First-principles data

Calculations on MoCo (space group Pmma, orthorhombic) with DFT (r2SCAN) yield a lowest ω_opt(Γ) (< 0 if imaginary) of 86.53 1/cm.
With HSE12s, we obtain for LaRu2Si2N (space group I4/mmm) (+3% uniaxial strain along [110]) a DOS within ~0.2 eV of E_F of 0.113 states/eV per atom, a strain energy of 9.256 meV atom⁻¹ and a σ (uniaxial, tension positive) of 6.189 GPa.
With PBEsol+DMFT, we obtain for TiBC (space group P63/mmc) a largest persistent d-electron local moment in the paramagnet of 0.166 Bohr magnetons, an instantaneous d-shell moment (maximum over sites) of 1.556 Bohr magnetons and a QP mass enhancement of 1.188.
Experimentally, Mg2SiO4 (forsterite, Pnma) at ambient pressure has a static permittivity of 6.2 (at 1 MHz). Calculations on Mg2SiO4 (space group I-42d) (at 3 GPa) with DFT-PBEsol yield a static ε_r of 8.7.
Calculations on Zn7S3Te4 (space group Imm2, orthorhombic) (under +4.5% shear between [001] and [100]) with PET-OMat-S (machine-learned potential) yield a strain energy of 5.377 meV atom⁻¹ and a shearing stress (τ) of 1.513 GPa.
Calculations on CaRuZn2 (space group P4/mmm) with DFT (r2SCAN) yield a cell volume per atom of 17.2 A^3/atom.
With DFT-PBEsol, we obtain for BaZrAsPO8 (space group Cm, monoclinic) (remark: doubtful) a hole eff. mass (directional harmonic avg.) of 4.275 m_0.
With DFT (r2SCAN), we obtain for TaNiGa (space group F-43m, cubic) a lowest ω_opt(Γ) (< 0 if imaginary) of 203.4 1/cm.
Calculations on Cu2InGaSe3S (space group P1, triclinic) with DFT (r2SCAN) (remark: without LO-TO splitting) yield a highest-frequency Γ mode without LO–TO splitting of 315 1/cm.
With hybrid DFT (HSE06), we obtain for LaIr3Pt2 (space group P6/mmm, hexagonal) a formation energy from the elements of -0.57 eV/atom.
Calculations on CuCd2GaSe4 (space group I-4, tetragonal) ((110)-plane biaxial strain: -1.2%) with DFT-PBEsol yield a lowest ω_opt(Γ) (< 0 if imaginary) of 44.27 1/cm.
Calculations on PdCu2 (space group C2/m, monoclinic) with optPBE-vdW yield a cell volume per atom of 13.4 A^3/atom.
Calculations on Ba2AuP (space group Fm-3m, cubic) with SOGGA11 yield a computed bandgap energy of 0.68 eV.
With DFT-PBEsol, we obtain for GaB3N3As (space group P3m1) a lowest ω_opt(Γ) (< 0 if imaginary) of 108.0 1/cm.
With DFT (LDA), we obtain for Si3GeC6 (space group Cm) a computed min. direct gap of 1.085 eV.
Calculations on Sr2AuO2F (space group R-3m, rhombohedral) with PET-OMAD-S (machine-learned potential) yield an isotropic shear modulus μ (Hill approximation) of 11.10 GPa, a modulus of elasticity (Hill average) of 31.23 GPa, a C11 of 84.20 GPa, a C12 of 66.80 GPa, a C13 of 41.64 GPa and a C33 of 58.84 GPa.